Simulation summary

* Cd<sub>2</sub>Pt<sub>3</sub>O<sub>8</sub> (No. 166): HSE calculated band gap 3.32 eV